Computed values

crystal, space group, case, theory, result
triclinic Ag8Cu, "P-1, no. 2", -, GGA-PBEsol, lowest optical phonon at the zone centre (negative if imaginary) 73.50 cm⁻¹
La2Au3AgAl4, C222, "Pb substituting for Al (site 2 of 3), 1 in 12", r²SCAN, substitution energy 1.04 eV